Computed values

r2SCAN ΔSCF on r2SCAN+rVV10 geometries gives an N atom (bonded to 2 H and C, and to Hf of the surface; donating an H bond to O) of intact adsorbed aniline on monoclinic HfO2(001) after fluorination, with 7.6 F atoms/nm² in bridge sites (areal coverage of 0.95 per square nanometer) (remark: not checked against measurements; one of several forms of this termination; the surface is metastable, as it has a lower form) a N 1s binding energy shift relative to N bonded to 2 H and C in gas-phase aniline of 0.62 eV, an initial-state part of the N 1s shift (relative to N bonded to 2 H and C in gaseous aniline) of 1.91 eV and a final-state (screening) part of the N 1s shift (relative to N bonded to 2 H and C in gaseous aniline) of -1.29 eV.
hybrid DFT (HSE06) predicts that Ni substituting for Si in zinc-blende Si0.5Ge0.5 [F-43m] (an ordered alloy, charge -2, spin 1, about C3v symmetry, nucleus: Ge with 4 Si at 2.40 to 2.41 Å, 6.05 Å from the atom with the most spin, mean of 6 alike) has a Voronoi spin population of the atom of 0.017 electrons, a local s-channel spin population (PAW-sphere projection) of 0.003 electrons, a Np↑ − Np↓ in the atom's PAW sphere of 0.008 electrons and an integrated d spin density inside the atomic PAW sphere of 0.001 electrons.
optB88-vdW//rev-vdW-DF2 gives CH2CHCCH* dissociation to CHCHCCH* + H* at the (100) surface of rhodium (remark: the same calculation in rev-vdW-DF2 missed its lab check) an activation energy from the adsorbed reactant of 0.43 eV and an Ea,app (from the gas-phase reactant) of -3.49 eV.
r2SCAN ΔSCF predicts that a Zn atom (neighbours O at 1.94, 1.98 and 2.01 Å; H at 1.71 Å; nearest metal Zn at 3.01 Å; 1.71 Å from the defect) at an O vacancy holding two H (charge +2; as one H on metal and a hydroxyl; the missing O was bonded to 4 Zn; nearest metals Zn at 1.9 Å, Zn at 1.9 Å, Zn at 2.0 Å, Zn at 2.0 Å and Ga at 3.6 Å) in amorphous In-Ga-Zn oxide (In:Ga:Zn = 5:1:6) (remark: not checked against measurements; a learned potential made the glass; without the cell's charged background, about 0.2 eV higher per unit of positive charge) has a Zn 2p XPS binding energy shift vs. the mean over Zn atoms in the defect-free film of 0.38 eV.